Q: What does HSE06 give for CaAg6Ge2 in P4/mmm (+2% biaxial strain in the (001) plane, other dimensions held)?
A: The calculated band-gap energy is 0.00 eV.

Q: What does rev-vdW-DF2 give for ordered Hf0.2Ti0.8S2 in P-3m1?
A: The calculated band-gap energy is 0.00 eV.

Task: estimate the PBEsol+DMFT result for CoGaGe in P4/nmm.
Answer: calculated band-gap energy 0.00 eV

Q: What does r2SCAN+SOC give for BaNiGa2 in Cmcm?
A: The calculated band-gap energy is 0.00 eV.

Task: estimate the HSE06 result for Ag5SbO4Te in P4/nmm.
Answer: calculated band-gap energy 0.76 eV

Q: What does HSE06 give for MgCdSeTe in R3m (-2% biaxial strain in the (10-10) plane)?
A: The calculated band-gap energy is 1.79 eV.

Task: estimate the GLLB-SC result for Sc3SbIn2F14 in Imm2 (at 5 GPa).
Answer: calculated band-gap energy 6.13 eV

Task: estimate the HSE06 result for SnZnSSe in P3m1 (+1% biaxial strain in the (0001) plane).
Answer: calculated band-gap energy 1.42 eV

Task: estimate the HSE06 result for Zr4Rh4SbAs3 in P-43m (-2.25% uniaxial strain along [001]).
Answer: calculated band-gap energy 1.52 eV

Task: estimate the LDA result for Hf2V3N5 in P-6m2.
Answer: calculated band-gap energy 0.00 eV

Q: What does HSE06 give for Ge2Sn2Se3Te in P4mm?
A: The calculated band-gap energy is 0.52 eV.

Q: What does HSE06 give for Ruddlesden–Popper Sr3Ti2O7 in I4/mmm (-4.5% biaxial strain in the (110) plane)?
A: The calculated band-gap energy is 3.35 eV.
Experimentally, unstrained Sr3Ti2O7 (layered perovskite, I4/mmm) has a band gap of 3.2 eV.

Task: estimate the LDA result for ordered In0.5Ga0.5Se in P42/m.
Answer: calculated band-gap energy 0.58 eV

Task: estimate the rVV10 result for C2H9N4O4As in Cc (at 1 GPa).
Answer: calculated band-gap energy 4.47 eV

Task: estimate the DD-PBE0 result for C10H6O6 in C2/c (at 1.5 GPa).
Answer: calculated band-gap energy 4.56 eV

Task: estimate the BLYP result for Nb2Mn3Al in P4/mmm.
Answer: calculated band-gap energy 0.00 eV

Q: What does r2SCAN0 give for MgGa2SnN4 in Pmm2?
A: The calculated band-gap energy is 3.01 eV.

Task: estimate the rVV10 result for C6H6AlIO2 in P-1 (at 2 GPa).
Answer: calculated band-gap energy 2.75 eV

Q: What does r2SCAN give for CaMgSi2P4 in I-4?
A: The calculated band-gap energy is 1.64 eV.

Q: What does r2SCANh give for Ba2Se3 in P-1?
A: The calculated band-gap energy is 2.05 eV.

Q: What does HSE06 give for PtAuO2 in P2/m (-1% uniaxial strain along [001])?
A: The calculated band-gap energy is 0.00 eV.

Task: estimate the r2SCAN result for TiPdGe in Pnma (-0.5% biaxial strain in the (100) plane).
Answer: calculated band-gap energy 0.00 eV

Task: estimate the PBEsol result for Ga8PAs4Sb3 in R3m.
Answer: calculated band-gap energy 0.00 eV

Q: What does GW (G0W0 from PBE) give for InGa2Al3N6 in P3m1?
A: The calculated band-gap energy is 2.33 eV.